## A15 Ti3Sb(100), a half-occupied layer of Ti termination above Ti2Sb
r2SCAN results
outward shift δz of outer Ti atoms with respect to mid-slab: -0.15 Å

## glycine silver nitrate(010) (P21/c), Ag termination above O, from the bulk band edges
HSE06 results
valence band maximum below the vacuum level: 6.1 eV

## CaMnBi2 (P4/nmm), dilute Pd solute
r2SCAN+rVV10 results
remark: it replaces Mn
E_sol at the solubility limit: 0.68 eV
volume change ΔV: -6.8 Å³ per solute atom
μ_solute: 0.1 μ_B

## CuAu-I-type Ga2SbAs, carbon atom occupying an antimony lattice site (CSb)
HSE06 results
acceptor ionization energy (0/-): 0.02 eV
E_CBM - E(0/-): 0.64 eV